AgGeTaO₅ (C2/c), neutral hydrogen in an interstitial position, 32-atom cell, from the pure elements; GGA-PBEsol; defect formation enthalpy ΔH_f: 1.02 eV
TiNb (I4/mmm), neutral Ti-on-Nb antisite (site 2 of 2), 32-atom cell, Ti-rich; GGA-PBEsol; defect formation enthalpy ΔH_f: 0.09 eV
ordered ZnS₀.₂₅Se₀.₇₅ (Cm), neutral selenium monovacancy (site 3 of 3), 32-atom cell, from the pure elements; r2SCAN+rVV10; defect formation enthalpy ΔH_f: 3.87 eV
K₂PbHfSe₄ (P2/m), neutral lead monovacancy, 32-atom cell, from the pure elements; GGA-PBEsol; defect formation enthalpy ΔH_f: 2.58 eV